- bare Ru(0001), reaction Hf(NMe2)4 → Hf(NMe2)3* + NMe2* (Hf(NMe2)4 = tetrakis(dimethylamido)hafnium) at a full inhibitor layer of methanethiol (bound by MeSH → CH3S* + ½ H2; 6.3 per nm²), 1.57 nm² cell: r²SCAN+rVV10 (remark: an unconfirmed saddle; the inhibitors move aside, over an unknown barrier) dTS(Hf–N), reacting atoms 2.55 Å, dTS(N–Ru), reacting atoms 2.30 Å
- the reaction RuCl(CO)2* → Ru(CO)2* + Cl* on Al-terminated RuAl(100): harmonic transition-state theory on rev-vdW-DF2 (remark: this method missed its lab check on barriers) lg(k_fwd/s⁻¹) at 200 °C 10.6, lg(k_fwd/s⁻¹) at 300 °C 11.0, lg(k_fwd/s⁻¹) at 400 °C 11.3, common logarithm of the rate constant of the back reaction in s⁻¹ per site, at 300 °C and unit coverages 7.4
- amorphous mixed oxide of indium, gallium and zinc in the atomic proportions 1:1:2, O atom (bonded to 1 In, 1 Ga and 1 Zn; 3.16 Å from the defect) at interstitial H (charge -1; as a hydroxyl; nearest metals In at 2.5 Å, In at 2.6 Å, In at 2.8 Å, Zn at 2.8 Å and Ga at 3.0 Å): HSE06 on r²SCAN geometries (remark: such values missed their lab check; a learned potential made the glass; metals trap two of the electrons, and in HSE06 such forms are almost never as stable as charge +1; includes a lasting rearrangement of the glass) ¹⁷O quadrupolar coupling constant C_Q 5.09 MHz
- amorphous In-Ga-Zn oxide (In:Ga:Zn = 2:3:1), Zn atom (neighbours O at 1.87, 1.93 and 1.99 Å; nearest metal Ga at 3.06 Å; 2.1 Å from the defect) at an O vacancy holding one H (charge 0; as H on metal; the missing O was bonded to 2 Ga and 1 Zn; nearest metals Zn at 2.1 Å, In at 2.1 Å, In at 2.5 Å, Ga at 3.2 Å and Ga at 3.6 Å): r²SCAN (remark: a learned potential made the glass; this form is never the stable one in HSE06) s contribution to the local spin moment in the PAW sphere 0.006 electrons, np↑ − np↓ within the atomic PAW sphere 0.012 electrons, atomic d spin population ρd within the PAW radius 0.012 electrons
- slab model of the monoclinic ZrO2 (011) surface (P21/c, free-standing, 8 cation layers), O → NH substitution, 1 per 38 Å² on each side: one-shot HSE06 on r²SCAN+rVV10 orbitals and geometries (remark: this method missed its lab check; sensitive to the arrangement of H; the k-mesh can miss a band edge) IE from the bulk valence band edge (two-face mean) 7.06 eV
- lone iridium atom on a free-standing one-layer 1H-WSe2 membrane with one missing Se atom in the top face, as adsorbed, bottom-side approach: r²SCAN+rVV10 electrons lost by Ir according to Bader charge analysis -0.11 e, Hirshfeld atomic spin moment, Ir 0.61 Bohr magnetons, net spin moment 1 Bohr magnetons, shortest Ir-Se distance 2.33 Å, shortest Ir-W distance 2.68 Å
- gaseous CaH2, name: calcium dihydride: ωB97X-D3(BJ) ZPVE 0.169 eV
- H2S on the Co(0001) surface covered by one monolayer of H occupying fcc threefold hollows, not dissociated, surface concentration 1.19E14 cm-2: r²SCAN+rVV10 (remark: not checked against measurements) adsorption energy, negative when adsorption is favourable -0.19 eV